r2SCAN on r2SCAN+rVV10 geometries predicts that a surface Ge atom (bonded to 3 Ge, and to N of the adsorbate; 0.6 Å below the adsorbate-free surface's top heavy atom) beside the adsorbed product of the step SiH(NMe2)3 → SiH(NMe2)2* + NMe2* on pristine p(2×2)-reconstructed Ge(100) with buckled dimers (coverage 0.78 per nm²) (remark: the product may have lower forms) has a ground-state partial charge on Ge from Bader analysis of 0.27 e and a q_Bader(Ge) with the core hole (hole charge included) of 0.04 e.